Computed values

Task: estimate the r2SCAN with HSE06 band edges result for amorphous hafnium oxide with a Pd3Be metal gate (remark: a learned potential made the glass; doubtful).
Answer: Schottky barrier height for holes 3.199 eV

Q: What does HSE06 + spin-orbit coupling give for Si0.75Ge0.25/silicon, (001) orientation, at the in-plane lattice constant of Ge?
A: The conduction-band edge of Si above that of Si0.75Ge0.25 is -0.196 eV, the valence-band edge of Si0.75Ge0.25 above that of Si is 0.127 eV, the calculated bandgap of Si0.75Ge0.25 is 0.537 eV and the calculated bandgap of Si is 0.469 eV.
In the lab, the interface of Si with Si0.75Ge0.25 shows a conduction band offset of 0 eV (in size, film, strained, on unstrained Si (y = 0), error 60 meV, in situ x-ray photoemission). In the lab, the interface of Si0.75Ge0.25 with Si shows a valence band offset of 0.13 eV (Si0.75Ge0.25's edge is the higher).

Q: What does r2SCAN with HSE06 band edges give for rhodium germanide/InAlAs2 (001) (remark: this method failed a lab check: a barrier's change between two contacts on one III–V crystal; this method failed a lab check: a barrier's change between two nitrides or other such compounds on Si or Ge)?
A: The Schottky barrier height for electrons is 0.68 eV and the Schottky barrier height for holes is 0.68 eV.

Q: What does HSE06 + spin-orbit coupling give for ZnSe0.8125Te0.1875/Zn0.9375Cd0.0625Se on ZnSe(001)?
A: The conduction-band edge of Zn0.9375Cd0.0625Se above that of ZnSe0.8125Te0.1875 is -0.136 eV, the valence-band edge of ZnSe0.8125Te0.1875 above that of Zn0.9375Cd0.0625Se is 0.361 eV, the calculated bandgap of ZnSe0.8125Te0.1875 is 2.005 eV and the calculated bandgap of Zn0.9375Cd0.0625Se is 2.230 eV.

Q: What does r2SCAN with hybrid band edges give for a 4H-SiC channel with an amorphous Y0.7B0.3O1.09N0.27 dielectric (remark: a learned potential made the glass)?
A: The valence band offset (barrier for holes from 4H-SiC into Y0.7B0.3O1.09N0.27) is 1.677 eV.

Task: estimate the r2SCAN+rVV10 with HSE06 band edges result for Cmcm Pd3S(001) on I-42d CaGeN2(100) (remark: this method failed a lab check: a barrier's change between two metals on one substrate).
Answer: Schottky barrier height for electrons 2.93 eV and Schottky barrier height for holes 1.08 eV

Q: What does DFT (r2SCAN) give for Sb in place of Si at the interface of C49-TiSi2(010) on Si(001) (0.84×10¹⁴ per cm²) (remark: the contact is strongly strained; the reference site may not be converged; an idealized interface; this method failed its lab check)?
A: The interfacial segregation energy (Si bulk reference) is -0.97 eV and the segregation energy from bulk C49-TiSi2 is -1.94 eV.

Task: estimate the r2SCAN+rVV10 result for the magnesium (0001)/Ti-terminated pentatitanium trisilicide (10−11) (Mn5Si3 structure) interface.
Answer: work of separation (WoS) 2.14 J/m², effective work of adhesion min(W_sep, 2γ_metal) 1.33 J/m², contact angle 0 ° and interlayer distance at the interface 1.80 Å

Task: estimate the r2SCAN+rVV10 result for the cubic copper(I) chloride (110)/cubic silicon (110) heterointerface (remark: this method missed its lab check).
Answer: valence-band edge of CuCl above that of Si 0.31 eV and conduction-band edge of CuCl above that of Si 0.46 eV

Q: What does r2SCAN+rVV10 give for P21/c Mg3P2O8(011) on Fm-3m HfO2(110)?
A: The work of interfacial separation is 1.40 J/m², the shortest film–substrate distance is 1.95 Å and the interface dipole Δ is 1.82 eV.

Task: estimate the HSE06 with r2SCAN's spin-orbit shift result for SbI3 on MoSi2N4.
Answer: calculated bandgap of MoSi2N4 2.396 eV and calculated bandgap of SbI3 2.416 eV

Q: What does r2SCAN+rVV10 give for Fm-3m TiC(100) on Fd-3m ZnRh2O4(100)?
A: The shortest film–substrate distance is 1.92 Å and the interface dipole Δ is -0.65 eV.

Task: estimate the r2SCAN with HSE06 band edges result for titanium diantimonide/AlGaN2 (0001) (remark: this method failed its lab check).
Answer: Schottky barrier height for electrons 1.04 eV and Schottky barrier height for holes 3.14 eV

Task: estimate the DFT (r2SCAN) result for amorphous hafnium oxide with a molybdenum metal gate (remark: a learned potential made the glass).
Answer: work function of the separated electrode 4.019 eV and work of separation with slabs frozen at the interface geometry 2.770 J/m²

Q: What does r2SCAN+rVV10 with HSE06 band edges give for the tetragonal tribarium silicate (110)/orthorhombic Sr2Sn (100) heterointerface?
A: The valence-band edge of Ba3SiO5 above that of Sr2Sn is -3.39 eV and the conduction-band edge of Ba3SiO5 above that of Sr2Sn is 1.02 eV.

Q: What does r2SCAN+rVV10 with HSE06 band edges give for ZrSeS on PtSeS (remark: this method failed a lab check: barrier for holes)?
A: The valence-band edge of PtSeS above that of ZrSeS is -0.467 eV.

Q: What does r2SCAN+rVV10 give for the fluorite calcium fluoride (110)/cubic FeCo (110) interface (remark: this method missed its lab check)?
A: The total (electronic + ionic) dielectric constant of the film's bulk phase along the interface normal is 7.05 and the bulk ε_∞,zz of the film material (z along the film normal) is 2.20.

Task: estimate the DFT (r2SCAN) result for P_Si substitutional defect at the Si(111)-SiO2 interface, abrupt-interface model (incorporated dose: 0.65x10^14 at/cm2) (remark: includes band bending; an idealized interface; this method failed its lab check).
Answer: dopant-induced potential step at the SiO2/Si interface (positive when SiO2 bands rise relative to Si) -0.53 eV

Q: What does r2SCAN+rVV10 give for the orthorhombic SrSn (001)/monoclinic arsenic telluride (100) interface (remark: this method failed a lab check: work of separation)?
A: The work of interfacial separation is 0.91 J/m².

Q: What does DFT (r2SCAN) give for Ga3Hf on amorphous HfSiO4 (remark: a learned potential made the glass; this method failed a lab check: effective work function on HfO₂)?
A: The effective work function of the metal on the dielectric is 4.130 eV.

Task: estimate the r2SCAN+rVV10 result for the marcasite-type copper diselenide (001)/monoclinic dicopper tin trisulfide (010) interface.
Answer: shortest film–substrate distance 2.24 Å and interface dipole Δ 0.23 eV

Q: What does r2SCAN+rVV10 give for Pm-3m NbRh3(100) on I-4 ZnGa2Se4(100)?
A: The shortest film–substrate distance is 2.38 Å and the interface dipole Δ is -1.22 eV.

Task: estimate the r2SCAN+rVV10 result for the tetragonal niobium phosphide (101)/cubic cadmium selenide (110) interface (remark: this method failed a lab check: work of separation).
Answer: work of interfacial separation 1.67 J/m²

Task: estimate the r2SCAN+rVV10 result for Cmcm TiSi2(010) on P4mm PbTiO3(100) (remark: this method failed a lab check: work of separation).
Answer: work of interfacial separation 2.00 J/m²